With r2SCAN, we obtain for Pb2CdTeO6 [C2/c] an energy spacing of the two uppermost valence bands of 0.00 eV. Calculations on orthorhombic CrPrO3 with r2SCAN+U yield a hole effective mass along [100] of 3.9 m₀, an effective mass of holes in the b direction of 4.2 m₀ and a hole mass parallel to the c-axis of 4.8 m₀.